Calculated properties

gaseous Ru(CO)(N2), name: carbonyl(dinitrogen)ruthenium by B2GP-PLYP-D3(BJ)//ωB97X-D3(BJ) (remark: the singlet is spin-contaminated, so the true gap is probably about twice this) -> electronic energy of the singlet relative to the triplet 0.33 eV
gaseous WSCl⁻, triplet, anion of: chlorosulfidotungsten by B2GP-PLYP-D3(BJ)//ωB97X-D3(BJ) (remark: the singlet is spin-contaminated, so the true gap is probably about twice this; a ground state's spin is unsure) -> electronic energy of the singlet relative to the triplet 0.29 eV
gaseous Si2, name: disilicon by B2GP-PLYP-D3(BJ)//ωB97X-D3(BJ) (remark: the singlet is spin-contaminated, so the true gap is probably about twice this) -> electronic energy of the singlet relative to the triplet 0.18 eV
gaseous WCl3Br2⁻, triplet, anion of: dibromotrichlorotungsten by ωB97M-V//ωB97X-D3(BJ) (remark: the singlet is spin-contaminated, so the true gap is probably about twice this) -> electronic energy of the singlet relative to the triplet 0.41 eV
gaseous MoI3⁺, triplet, cation of: molybdenum triiodide by r2SCAN-D4//ωB97X-D3(BJ) (remark: the singlet is spin-contaminated, so the true gap may differ much) -> electronic energy of the singlet relative to the triplet 0.23 eV
gaseous TiMeF, name: fluoro(methyl)titanium by ωB97M-V//ωB97X-D3(BJ) (remark: the singlet is spin-contaminated, so the true gap is probably about twice this) -> electronic energy of the singlet relative to the triplet 0.34 eV
gaseous CrBr3⁺, triplet, cation of: chromium tribromide by PBE0-D3(BJ)//ωB97X-D3(BJ) (remark: the singlet is spin-contaminated, so the true gap is probably about twice this; a ground state's spin is unsure) -> electronic energy of the singlet relative to the triplet 0.53 eV
gaseous TiCl2(OtBu)⁻, triplet, anion of: (tert-butoxo)dichlorotitanium by r2SCAN-D4//ωB97X-D3(BJ) (remark: the singlet is spin-contaminated, so the true gap may differ much) -> electronic energy of the singlet relative to the triplet 0.17 eV